Compound, System, Method, Mass-weighted displacement ΔQ between the charge states (+1/0) [amu^½ Å], Largest displacement of an atom between the charge states (+1/0) [Å]
alpha-alumina, "ruthenium-for-aluminum substitution, net spin 2 μB at charge +1 and 1 μB at charge 0", HISS, 0.95, 0.10